First-principles data

Hg3CdS2Se2 (Cmm2)
functional: r2SCAN
remark: doubtful: two programs disagree under PBEsol
589 nm extinction coefficient: 0.648